Sr2HfZrO6 (I4/m) by GGA-PBEsol => formation enthalpy -3.46 eV/atom
BaMn3V4O12 (P1) by PBE+U => formation enthalpy -2.42 eV/atom
tetragonal TaZrBa2O6 (P4/mmm, No. 123) by r2SCAN+rVV10 (remark: doubtful: it includes the strain energy of another functional's geometry) => formation enthalpy -3.48 eV/atom
trigonal Al2GaAs2Sb (P3m1, No. 156) by PET-OMAD-S (machine-learned potential) => formation enthalpy -0.26 eV/atom
LaAgO3 (Pm-3m) by LDA (remark: doubtful: it includes the strain energy of another functional's geometry) => formation enthalpy -1.85 eV/atom
orthorhombic SnHf2GeO8 (Immm, No. 71) by GGA-PBEsol => formation enthalpy -2.67 eV/atom
rhombohedral WVTi3C5 (R3m, No. 160) by PET-OMAD-S (machine-learned potential) => formation enthalpy -0.67 eV/atom
monoclinic Cr3Te4 (C2/m, No. 12), ferromagnetic by optB88-vdW (remark: doubtful: it includes the strain energy of another functional's geometry) => formation enthalpy -0.12 eV/atom
tetragonal Hf2CaBaO6 (I-42m, No. 121) by GGA-PBE => formation enthalpy -3.33 eV/atom
rhombohedral SnHfO4 (R-3m, No. 166) by GGA-PBEsol => formation enthalpy -2.54 eV/atom
monoclinic GaAlNP (Pc, No. 7) by PET-MAD-S 1.6 (machine-learned potential) => formation enthalpy -0.56 eV/atom
HfTiC2 (R-3m) by GGA-PBE => formation enthalpy -0.91 eV/atom
monoclinic Ag2P2S3Te3 (Cm, No. 8) by GGA-PBEsol => formation enthalpy -0.04 eV/atom
monoclinic Ni3CoTi4Si4 (Pm, No. 6) by r2SCAN+rVV10 (remark: doubtful: it includes the strain energy of another functional's geometry) => formation enthalpy -0.86 eV/atom
monoclinic PdLi2O2 (C2, No. 5) by LDA (remark: doubtful: it includes the strain energy of another functional's geometry) => formation enthalpy -1.59 eV/atom
tetragonal CuInO (P-42m, No. 111) by r²SCAN => formation enthalpy -0.46 eV/atom
trigonal Mo2Se3Te (P-3m1, No. 164) by SevenNet-0+D3(BJ) (machine-learned potential) => formation enthalpy -0.62 eV/atom
monoclinic InNi2Sb (P21, No. 4) by r²SCAN (remark: doubtful: it includes the strain energy of another functional's geometry) => formation enthalpy 0.02 eV/atom
hexagonal AlCo (P63/mmc, No. 194), ferromagnetic by GGA-PBE (remark: doubtful: it includes the strain energy of another functional's geometry) => formation enthalpy -0.26 eV/atom [experiment: AlCo (Pm-3m): formation enthalpy -26.4 kcal/mol (298 K)]
cubic Bi12Os4La (Im-3, No. 204) by PET-MAD-S 1.6 (machine-learned potential) => formation enthalpy 0.14 eV/atom
tetragonal Pb2BiLiO6 (P4/mmm, No. 123) by revPBE (remark: doubtful: it includes the strain energy of another functional's geometry) => formation enthalpy -0.69 eV/atom
tetragonal PbCu2GeSe4 (I-4, No. 82) by GGA-PBE => formation enthalpy -0.23 eV/atom
monoclinic BeSnS2 (Cm, No. 8) by PBE+D3(BJ) => formation enthalpy -0.59 eV/atom
monoclinic Pb3Ge5 (Pm, No. 6) by GGA-PBE => formation enthalpy 0.23 eV/atom